According to B3LYP-D4/C-PCM with no outer waters, the [RuF4(OH)(H2O)]²⁻ anion in water (octahedral structure, 2S + 1 = 2) has a min. bond length (Ru-F) of 2.013 Å, a longest bonded Ru–F distance of 2.045 Å, a Ru–O(hydroxide) bond distance of 1.982 Å and a r(Ru–O_water) of 2.155 Å.